Q: What does r²SCAN ΔSCF with a full core hole give for the F–Si–Si–Cl surface dimer under +1% strain?
A: The Si 2p CLS (right atom) is 0.73 eV.